A sheet of HfSTe (-0.5% biaxial strain in its plane) was studied in WC, where its DOS near EF (about ±0.2 eV) equals 0.216 states/eV per atom.
NiAs-type scandium monotelluride ((0001)-plane biaxial strain: +2%) was studied in DFT (LDA), where its DOS near EF (about ±0.2 eV) equals 0.778 states/eV per atom.
Within DFT-PBE, Sr2HfRuO6 (P4/mmm) (at 5 gigapascals) is found to have a DOS near EF (about ±0.2 eV) of 0.458 states/eV per atom.
Within RPBE, In2Al2O3S3 (R3) (at 10 gigapascals) is found to have a DOS near EF (about ±0.2 eV) of 0.157 states/eV per atom.